According to r²SCAN molecular dynamics, the recoil ejection of AlCl2 from the surface of clean Al(100) + 18.9 Cl/nm² (kick along the outward normal to the group AlCl2 as a whole, which has 2 Al-Cl bonds to the surface and whose Al lies 1.30 Å below the highest atom, 1.27 nm² cell at 0 K, one trajectory after a recoil of 2.353 eV, the departing fragment being the kicked atoms with any ligands that hung on them, less any that have broken away) (remark: may be off, as the trajectory didn't conserve energy well) has a force pulling the departing fragment back (at 27.34 fs) of 1.72 eV/Å, a force pulling the departing fragment back (at 58.51 fs) of 1.59 eV/Å, a force pulling the departing fragment back (at 105.25 fs) of 0.99 eV/Å, a force pulling the departing fragment back (at 362.38 fs) of -0.96 eV/Å, a force pulling the departing fragment back (at 557.17 fs) of 0.06 eV/Å and a force pulling the departing fragment back (at 716.89 fs) of -0.51 eV/Å.
At the r²SCAN molecular dynamics level, the recoil ejection of Cl from the surface of Si0.5Ge0.5(100)-(2×1), with one H on each dimer atom, then modified (added HCl: 2.4 per nm²) (kick along the outward normal to the Cl atom, which has 1 Cl-Si bond to the surface and is outermost, 1.22 nm² cell at 0 K, one trajectory after a recoil of 4.203 eV, the departing fragment being the kicked atoms with any ligands that hung on them, less any that have broken away) shows a force pulling the departing fragment back (at 10.71 fs) of 1.88 eV/Å, a force pulling the departing fragment back (at 23.46 fs) of 2.39 eV/Å, a force pulling the departing fragment back (at 38.86 fs) of 2.55 eV/Å, a force pulling the departing fragment back (at 69.66 fs) of 1.20 eV/Å, a force pulling the departing fragment back (at 131.26 fs) of 0.89 eV/Å and a force pulling the departing fragment back (at 243.46 fs) of 0.82 eV/Å.